Simulation summary

Calculations on Cl on C's site at the C core of the basal 90° Shockley partial in SiC (space group P63mc) (4H polytype, Burgers vector 1/3⟨1-100⟩, line along ⟨11-20⟩, glide plane (0001), core structure: glide set, with the single-period reconstruction, one defect per 12.3 Å of line) with r2SCAN (remark: not checked against measurements) yield a +2/+1 charge-state transition energy at the dislocation core, referenced to the bulk valence band edge of 0.99 eV, a +1/-1 charge-state transition energy at the dislocation core, referenced to the bulk valence band edge of 1.59 eV, a +3/+2 charge-state transition energy in the bulk crystal, away from the dislocation, referenced to the bulk valence band edge of 1.36 eV, a +2/+1 charge-state transition energy in the bulk crystal, away from the dislocation, referenced to the bulk valence band edge of 1.81 eV, a +1/0 charge-state transition energy in the bulk crystal, away from the dislocation, referenced to the bulk valence band edge of 2.05 eV and a 0/-1 charge-state transition energy in the bulk crystal, away from the dislocation, referenced to the bulk valence band edge of 2.45 eV.